First-principles data

1. (010)-oriented ordered Ba0.25Sr0.75ZrO3 surface [Pm, #6], terminated by BaSrO2 over O, from the bulk band edges: DFT (r2SCAN) E_vac − E_CBM -0.05 eV